DFT results

* polar orthorhombic (Pca21) Hf0.5Zr0.5O2 with Ti on 6.25% of the cation sites, clamped to the polar phase's (001) plane at -2% biaxial strain, in its own lowest orientation, one quasi-random Hf15Zr15Ti2O64 cell: r2SCAN+rVV10 mean atomic charge of Ti from Bader analysis 2.35 e, mean atomic charge of Hf from Bader analysis 2.73 e, mean atomic charge of Zr from Bader analysis 2.69 e, mean atomic charge of O from Bader analysis -1.34 e